Simulation summary

Formula; Case; Functional; Remark; Initial-state O 1s core-level binding energy shift relative to the O average in the defect-free film [eV]; Initial-state O 1s core-level shift (CLS) from the same atom's binding energy in the pristine structure [eV]
InGaZnO4 (amorphous, quench rate = 3 K/ps); "O atom (of a hydroxyl; neighbours Zn at 1.99 Å (which has 4 O), Zn at 2.07 Å (4 O), Zn at 2.08 Å (5 O); H at 0.988 Å; 0.99 Å from the defect) at interstitial H (charge -1; as a hydroxyl; nearest metals Zn at 2.3 Å, Zn at 2.6 Å, Zn at 2.6 Å, In at 2.7 Å and Zn at 2.9 Å)"; DFT-r2SCAN; "not checked against measurements; a learned potential made the glass; metals trap two of the electrons, and in HSE06 such forms are almost never as stable as charge +1; includes a lasting rearrangement of the glass; without the cell's charged background, about 0.2 eV higher per unit of positive charge; with the core hole its sign may differ"; 1.13; 1.32